| Compound | System | Theory | Remark | Result |
|---|---|---|---|---|
| bare Co(0001) | ordered monolayer of the sulfonic acid C4H10O3S (R-SO3H → RSO3* + ½ H2, R = butyl) | r2SCAN+rVV10 on rev-vdW-DF2 geometries | not checked against measurements; a small difference, which magnifies errors | differential reaction energy per molecule from 3.17 to 3.81 molecules/nm² (negative = favorable) -1.0 eV; differential reaction energy per molecule from 3.81 to 4.76 molecules/nm² (negative = favorable) -2.0 eV |
| dried a-SiO2 substrate with strained Si exposed at the surface and free OH at 1.4 groups/nm² | inhibitor layer of butanethiol (bound by BuSH → C4H9S* + H*, opening a bond of the surface), 1.45 nm² supercell | r2SCAN+rVV10 | this method missed its lab check on layers' densities and losses; one more molecule would fit; one patch of a glass that a learned potential made; sensitive to the site; the slab has a lower form | reaction energy per additional molecule on increasing the coverage from 0 to 0.7 nm⁻² -2.75 eV; reaction energy per additional molecule on increasing the coverage from 0.7 to 1.4 nm⁻² -1.36 eV |
| Ru (0001), bare | inhibitor layer of butanoic acid (bound by nPrCOOH → C4H7O2* + ½ H2), 1.57 nm² supercell | RPBE//r2SCAN+rVV10 | r2SCAN+rVV10 missed its lab check on layers' densities and losses | reaction energy per additional molecule on increasing the coverage from 0 to 0.6 nm⁻² -0.41 eV; reaction energy per additional molecule on increasing the coverage from 0.6 to 1.3 nm⁻² -0.27 eV; reaction energy per additional molecule on increasing the coverage from 1.3 to 1.9 nm⁻² -0.35 eV; reaction energy per additional molecule on increasing the coverage from 1.9 to 2.5 nm⁻² -0.32 eV; reaction energy per additional molecule on increasing the coverage from 2.5 to 3.8 nm⁻² 0.17 eV; reaction energy per additional molecule on increasing the coverage from 3.8 to 4.4 nm⁻² -0.98 eV |
| hydroxylated α-Al2O3(0001) (15.3 bridging OH/nm²) | ordered monolayer of the silanetriol C11H26O4Si (O-H* + R-Si(OH)3 → O-Si(OH)2R* + H2O, R = 11-hydroxyundecyl) | BEEF-vdW on rev-vdW-DF2 geometries | not checked against measurements; the silanes aren't cross-linked; a small difference, which magnifies errors | differential reaction energy per molecule from 3.41 to 5.11 molecules/nm² (negative = favorable) 0.7 eV |
| bare (111)-oriented copper surface | ordered monolayer of the sulfonic acid C4H10O3S (R-SO3H → RSO3* + ½ H2, R = butyl) | r2SCAN+rVV10 on rev-vdW-DF2 geometries | not checked against measurements; a small difference, which magnifies errors | differential reaction energy per molecule from 3.64 to 4.55 molecules/nm² (negative = favorable) -1.8 eV; differential reaction energy per molecule from 4.55 to 5.21 molecules/nm² (negative = favorable) -1.3 eV |
| a-Si3N4 with 4.3 NH2/nm² and 4.3 NH/nm² | inhibitor layer of acetic acid (bound by AcOH + NH2* → C2H3O2* + NH3), 1.16 nm² supercell | rev-vdW-DF2//r2SCAN+rVV10 | r2SCAN+rVV10 missed its lab check on layers' densities and losses; one patch of a glass that a learned potential made; the slab has a lower form | reaction energy per additional molecule on increasing the coverage from 0 to 0.9 nm⁻² -0.68 eV; reaction energy per additional molecule on increasing the coverage from 0.9 to 1.7 nm⁻² -0.52 eV; reaction energy per additional molecule on increasing the coverage from 1.7 to 2.6 nm⁻² -0.45 eV; reaction energy per additional molecule on increasing the coverage from 2.6 to 3.4 nm⁻² -0.46 eV; reaction energy per additional molecule on increasing the coverage from 3.4 to 4.3 nm⁻² -0.35 eV |
| bare (110)-oriented tungsten surface | ordered monolayer of the thiol C11H22S (R-SH → RS* + ½ H2, R = undec-10-enyl) | optB88-vdW on rev-vdW-DF2 geometries | not checked against measurements; a small difference, which magnifies errors | differential reaction energy per molecule from 3.54 to 4.04 molecules/nm² (negative = favorable) -2.8 eV; differential reaction energy per molecule from 4.04 to 4.72 molecules/nm² (negative = favorable) -3.7 eV |
| Mo (110), bare | inhibitor layer of butyltrihydroxysilane (bound by Si(nBu)(OH)3 → SiC4H11O3* + ½ H2), 1.54 nm² supercell | rev-vdW-DF2//r2SCAN+rVV10 | r2SCAN+rVV10 missed its lab check on layers' densities and losses; its electronic state is in doubt | reaction energy per additional molecule on increasing the coverage from 3.9 to 4.6 nm⁻² -2.39 eV; reaction energy per additional molecule on increasing the coverage from 4.6 to 5.2 nm⁻² -1.13 eV; reaction energy per additional molecule on increasing the coverage from 5.2 to 5.9 nm⁻² -0.27 eV |
| HfO2(-111) (monoclinic, clean surface) | ordered monolayer of the thiol C2H6S (R-SH → RS* + H*, R = ethyl, H* on a surface anion) | optB88-vdW on rev-vdW-DF2 geometries | not checked against measurements; a small difference, which magnifies errors; at one density or more, protons moved, so the layer isn't quite the equation's product | differential reaction energy per molecule from 2.29 to 4.58 molecules/nm² (negative = favorable) -1.1 eV |
| clean TiN(100) | inhibitor layer of aniline (bound by aniline → C6H6N* + ½ H2), 1.78 nm² supercell | optB88-vdW//r2SCAN+rVV10 | r2SCAN+rVV10 missed its lab check on layers' densities and losses; its electronic state is in doubt | reaction energy per additional molecule on increasing the coverage from 0 to 0.6 nm⁻² -1.19 eV; reaction energy per additional molecule on increasing the coverage from 0.6 to 1.1 nm⁻² -1.25 eV; reaction energy per additional molecule on increasing the coverage from 1.1 to 1.7 nm⁻² -1.32 eV; reaction energy per additional molecule on increasing the coverage from 1.7 to 2.2 nm⁻² -1.33 eV; reaction energy per additional molecule on increasing the coverage from 2.2 to 2.8 nm⁻² -1.24 eV; reaction energy per additional molecule on increasing the coverage from 2.8 to 3.4 nm⁻² -1.33 eV |
| bare (111)-oriented gold surface | ordered monolayer of the phosphonic acid C6H7O3P (R-PO(OH)2 → RPO3H* + ½ H2, R = phenyl) | BEEF-vdW on rev-vdW-DF2 geometries | not checked against measurements; without the herringbone reconstruction; a small difference, which magnifies errors | differential reaction energy per molecule from 3.43 to 3.92 molecules/nm² (negative = favorable) 0.3 eV; differential reaction energy per molecule from 3.92 to 4.58 molecules/nm² (negative = favorable) -0.7 eV |
| WO3(001) (monoclinic, clean surface) | ordered monolayer of the amine C6H7N (R-NH2 → RNH2*, R = phenyl) | r2SCAN+rVV10 on rev-vdW-DF2 geometries | not checked against measurements; a small difference, which magnifies errors | differential reaction energy per molecule from 1.84 to 3.69 molecules/nm² (negative = favorable) -1.6 eV |
| hydroxylated (0001) surface of hexagonal La2O3 with 10.0 OH groups per nm² | inhibitor layer of (dimethylamino)trimethylsilane (bound by SiMe3(NMe2) + H* → SiC3H9* + C2H7N), 1.20 nm² supercell | ωB97M-V//r2SCAN+rVV10 | r2SCAN+rVV10 missed its lab check on layers' densities and losses; the slab has a lower form; this layer may not form | reaction energy per additional molecule on increasing the coverage from 0 to 0.8 nm⁻² -1.15 eV; reaction energy per additional molecule on increasing the coverage from 0.8 to 1.7 nm⁻² -1.21 eV; reaction energy per additional molecule on increasing the coverage from 1.7 to 2.5 nm⁻² -1.28 eV; reaction energy per additional molecule on increasing the coverage from 2.5 to 3.3 nm⁻² 0.07 eV |
| Pt (111), bare | inhibitor layer of aniline (bound by aniline → aniline*), 1.67 nm² supercell | RPBE//r2SCAN+rVV10 | r2SCAN+rVV10 missed its lab check on layers' densities and losses | reaction energy per additional molecule on increasing the coverage from 0 to 0.6 nm⁻² -0.38 eV; reaction energy per additional molecule on increasing the coverage from 0.6 to 1.2 nm⁻² 0.15 eV; reaction energy per additional molecule on increasing the coverage from 1.2 to 1.8 nm⁻² 0.73 eV; reaction energy per additional molecule on increasing the coverage from 1.8 to 2.4 nm⁻² 0.24 eV |
| a-TiO2 slab with 4.1 surface OH per nm² | inhibitor layer of aniline (bound by aniline + OH* → C6H6N* + H2O), 1.46 nm² supercell | optB88-vdW//r2SCAN+rVV10 | r2SCAN+rVV10 missed its lab check on layers' densities and losses; one patch of a glass that a learned potential made; the full layer is unfavourable at 200 °C and 100 Pa | reaction energy per additional molecule on increasing the coverage from 2 to 2.7 nm⁻² 0.41 eV; reaction energy per additional molecule on increasing the coverage from 2.7 to 3.4 nm⁻² 0.43 eV |